First-principles data

At the ωB97X-D3(BJ) level, the entrance complex for the Hf(CH<sub>3</sub>O)<sub>3</sub>(HCHO) + HF abstraction channel of the gas-phase F + Hf(CH<sub>3</sub>O)<sub>4</sub> reaction (S = 1/2) shows a relative entropy at 298 K and 1 bar (vs. separated reactants) of -108.9 J/(mol K), a length of the additional Hf-F bond between the two reactants of 1.96 Å, a Hf–F Mayer BO (additional inter-reactant bond) of 0.86, a Hirshfeld partial charge summed over the first reactant's atoms of 0.32 e and a net unpaired spin population on the atoms from the first reactant of 1.00.

According to r2SCAN on r2SCAN+rVV10 geometries, reacted ClF3 (split into Cl (on Pd) and 3 × F (on Pd)) on bare Pd(111) (coverage 0.95 per nm²) (remark: other products may be lower) has a WF after adsorption of 6.01 eV.

According to DFT (r2SCAN), an O atom (bonded to 3 Ga; 2.64 Å from the defect) at interstitial H (charge -1; as H on metal; nearest metals Ga at 1.8 Å, In at 1.9 Å, Ga at 2.2 Å, Ga at 3.2 Å and Ga at 3.3 Å) in amorphous In-Ga-Zn oxide (In:Ga:Zn = 1:4:1) (remark: such values missed their lab check; a learned potential made the glass; usually not the lowest form at this charge; includes a lasting rearrangement of the glass) has a ¹⁷O QCC (C_Q) of 6.02 MHz and an EFG asymmetry parameter η of 0.34.

According to rev-vdW-DF2, an ordered monolayer of C6H6O (R-OH → RO* + ½ H2, R = phenyl) on bare Au(111) (3.92 molecules per nm², 2 per cell) (remark: this kind of calculation missed its lab check; such tilts were far too large; without the herringbone reconstruction) has a mean chain tilt from the substrate normal of 50 degrees.